First-principles data

crystal & system & functional & remark & shift of the vacuum level from the unmodified surface, relative to the potential deep in the slab [eV] \\
\hline
initially bare MgO(100), after replacing 11.4 O per nm² by 2 F each & 1.41 nm² cell & RPBE//r2SCAN+rVV10 & a rebuilt layer, which a real surface needn't reach; the slab may be too thin & 1.02 \\
rearranged NH$_{2}$- and NH-terminated amorphous Si$_{3}$N$_{4}$ surface in which 0.9 NH$_{2}$ groups per nm² have been replaced by fluorine & 1.16 nm² cell & HSE06//r2SCAN+rVV10 & one patch of a glass that a learned potential made & 0.08 \\